Computed values

half-Heusler ZrCoSb [F-43m], (110) surface, 10.8 Å film by PBE -> electron affinity 3.92 eV
Sn3N4 [I41/amd], In substituting for Sn (6-fold site), 1 in 12 by r2SCAN -> lattice constant a 6.410 Å, lattice constant c 9.054 Å, mean distance from the doped site to its 6 nearest neighbours 2.243 Å, change in volume per atom 0.550 %
Cu-Al compound Cu2Al3 [Immm], (001)-oriented surface, slab thickness = 20.8 Å by PBE (remark: doubtful: it includes the strain energy of another functional's geometry) -> surface energy 0.80 J/m2
Rh-Au-Pb compound RhAuPb4 [I422] by PBEsol -> lattice constant a 6.956 Å, lattice constant c 5.771 Å, density 13.42 g/cm³, mean distance to the nearest neighbour 2.951 Å, mean distance from Au to its 10 nearest neighbours 2.964 Å
MoGeSi [I4mm], (110)-oriented surface, slab thickness = 9.3 Å by PBE -> mean distance to the nearest neighbour 2.571 Å, distance between the film's outermost nuclei 7.189 Å, shortest distance between two atoms 2.519 Å
niobium iron cobalt silicide NbFeCoSi [F-43m] by MACE-MPA-0 (machine-learned potential) -> volume 12.1 Å³/atom
Nb [Im-3m], (110) surface, 18.7 Å film by r2SCAN -> density of states within about 0.2 eV of the Fermi level 1.351 states/eV per atom
Pb4S3Se [Cmmm], Al substituting for Pb (next to 5 S and 1 Se), under +1.5% of biaxial strain in the (001) plane ({110} on the underlying cubic axes), 6.25% Al by PBE -> lattice constant a 8.703 Å, lattice constant b 12.31 Å, lattice constant c 4.199 Å, mean distance from the doped site to its 6 nearest neighbours 2.646 Å, change in volume per atom -0.955 %
orthorhombic MoB, (001)-oriented surface, slab thickness = 9.2 Å by r2SCAN -> work function 4.26 eV
ordered In0.5GaAl0.5O3 [Cm] by LAK -> electron effective mass 0.28 m_e
rubidium calcium arsenide Rb5Ca2As3 [I4/mmm] by PET-MAD-S 1.6+D3(BJ) (machine-learned potential) -> volume 35.3 Å³/atom
Hf2ZrS4Se2 [C2/m] by PBE+D3(BJ) -> formation energy -1.58 eV/atom
Cs2PtCl3Br3 [R3m] by PBE -> mean electronic relative permittivity 3.184
ordered CdS0.75Te0.25 [R-3m], (11-20)-oriented surface, slab thickness = 9.7 Å by AM05 (remark: doubtful) -> work function 4.79 eV
PdAsSe [P2_13], (110)-oriented surface, slab thickness = 4.3 Å by PBEsol -> density of states within about 0.2 eV of the Fermi level 0.288 states/eV per atom
TiSnS4 [C2/m] by rev-vdW-DF2 -> density of states within about 0.4 eV of the Fermi level 0.219 states/eV per atom